{"compound": "ordered Mg0.5Zn0.5O", "space_group": "Cmmm", "method": "ensemble Monte Carlo (on r2SCAN's valleys corrected by HSE06)", "(v_peak − vd(2E_peak))/v_peak for electrons [%]": 33, "peak electron drift velocity [10⁷ cm/s]": 2.48, "field required for 90% of maximum electron velocity [kV/cm]": 350, "longitudinal electron mobility (∥ E, Monte Carlo) [cm²/(V s)]": 300, "electric field at peak electron drift velocity [kV/cm]": 460, "average electron energy at 300 kV/cm [eV]": 0.156}